First-principles data

V<sub>4</sub>Ru<sub>5</sub>Zn (P4/mmm) was studied in DFT (r2SCAN), where its magnetic moment equals 0.15 μB per atom.
Within r²SCAN+U+rVV10, Li2WCl6 (R-3) is found to have a magnetic moment of 0.00 μB per atom.
YScZn (I4mm) was studied in DFT (r2SCAN), where its magnetic moment equals 0.00 μB per atom.
Within r²SCAN+U, FeHfF<sub>6</sub> (Immm) is found to have a magnetic moment of 0.00 μB per atom.
NiFeTa4O12 (Cmmm) was studied in r²SCAN+U, where its magnetic moment equals 0.00 μB per atom.
Ce<sub>2</sub>AgS<sub>4</sub> (Fdd2) was studied in DFT (r2SCAN), where its magnetic moment equals 0.14 μB per atom.
Fr2WF6 (I4/mmm) was studied in r²SCAN+U, where its magnetic moment equals 0.22 μB per atom.
Cu<sub>3</sub>Mn<sub>3</sub>O<sub>8</sub> spinel (P4<sub>3</sub>32) was studied in r²SCAN+U, where its magnetic moment equals 0.57 μB per atom.
Within r²SCAN+U, Tl<sub>3</sub>MgNi<sub>2</sub>F<sub>9</sub> (P-3m1) is found to have a magnetic moment of 0.00 μB per atom.
RbAgRhCl<sub>6</sub> (P312) was studied in r²SCAN+rVV10, where its magnetic moment equals 0.11 μB per atom.
Within DFT (r2SCAN), V<sub>2</sub>CoNi<sub>6</sub> (Fmmm) is found to have a magnetic moment of 0.00 μB per atom.
Ce<sub>2</sub>SnO<sub>2</sub> (I4/mmm) was studied in DFT (r2SCAN), where its magnetic moment equals 0.00 μB per atom.
Mn<sub>3</sub>Ni<sub>12</sub>Sb (P4/mmm) was studied in DFT (r2SCAN), where its magnetic moment equals 1.09 μB per atom.
Ta<sub>3</sub>VSe<sub>6</sub> (P6<sub>3</sub>22) was studied in DFT (r2SCAN), where its magnetic moment equals 0.00 μB per atom.
Cs<sub>3</sub>U<sub>2</sub>NpSe<sub>9</sub> (P-3m1) was studied in r²SCAN+rVV10, where its magnetic moment equals 0.28 μB per atom.
CrSbF<sub>10</sub> (P2<sub>1</sub>/c) was studied in r²SCAN+U+rVV10, where its magnetic moment equals 0.08 μB per atom.
CoCrSe4 (P2/m) was studied in r²SCAN+rVV10, where its magnetic moment equals 0.45 μB per atom.
Within r²SCAN+U, BaTi<sub>6</sub>O<sub>12</sub> (C2/m) is found to have a magnetic moment of 0.11 μB per atom.
La<sub>2</sub>MnPt<sub>3</sub>Ga<sub>4</sub> (P-4m2) was studied in DFT (r2SCAN), where its magnetic moment equals 0.00 μB per atom.
Mg<sub>11</sub>Co<sub>2</sub> (I-43m) was studied in DFT (r2SCAN), where its magnetic moment equals 0.00 μB per atom.
BaV<sub>2</sub>F<sub>8</sub> (C2/m) was studied in r²SCAN+U, where its magnetic moment equals 0.00 μB per atom.
Sc<sub>3</sub>GaO (P6<sub>3</sub>/mmc) was studied in DFT (r2SCAN), where its magnetic moment equals 0.26 μB per atom.
Within DFT (r2SCAN), ordered TiTa<sub>2.5</sub>Nb<sub>2.5</sub> (C2/m) is found to have a magnetic moment of 0.00 μB per atom.
Pd<sub>2</sub>IrO<sub>6</sub> (Pnnm) was studied in DFT (r2SCAN), where its magnetic moment equals 0.11 μB per atom.